compound & space group & system & method & remark & E_vac − E_F [eV] & measured \\
\hline
AgCu & - & (001) film, about 9 Å thick & PBEsol & - & 4.57 & - \\
CuPt & - & (11-20) slab, thickness ≈ 10 Å, indexed as {110} in the underlying cubic cell, Ag substituted for the outermost Cu & AM05 & - & 4.52 & - \\
ordered W0.5Mo0.5O3 & Amm2 & two-dimensional structure, 2-layer slab & vdW-DF2 & doubtful & 8.02 & - \\
TaW & Cmmm & (100) surface, 8.1 Å film & PBE & - & 3.97 & - \\
tin(0001) & P63/mmc & H-passivated thin film, t = 15.3 Å & PBE & - & 4.55 & - \\
indium monotelluride & - & (110) slab, thickness of about 11 Å, with substitution of the outermost In by Cd & PBE & - & 4.27 & - \\
RhLaSi3(100) & I4mm & film 8.6 angstroms in thickness & r²SCAN+rVV10 & - & 4.06 & - \\
hexagonal tungsten disilicide(0001) & P6222 & film 8.9 angstroms in thickness & PW91 & - & 4.31 & WSi2 (I4/mmm): work function = 4.7 eV (300 K) \\
MoTi3Si2C6(100) & C2 & film 14.5 angstroms in thickness & PBEsol & - & 3.94 & - \\
W2Ta & - & (10-10) slab, around 8 Å thick, {211} surface in the parent cubic setting & r²SCAN & - & 4.29 & - \\
WIrO4 & Cmmm & (010) surface, 6.7 Å film & r²SCAN & - & 5.44 & - \\
Pt3Ti & - & (111) slab, thickness of about 9 Å, with substitution of the outermost Pt by Pd & PBEsol & - & 5.11 & - \\
protactinium diantimonide(100) & P4/nmm & film 4.3 angstroms in thickness & PBEsol & - & 4.71 & - \\
PtCoOSe & R3m & (11-20) surface, 9.2 Å film & PBE & - & 4.92 & - \\
Pt2Mo-type Ni2V(010) & - & film 8.8 angstroms in thickness & PBE & - & 4.00 & - \\
ordered Ta0.5Nb0.5C(11-20) & P-6m2 & film 9.1 angstroms in thickness & r²SCAN & - & 3.93 & - \\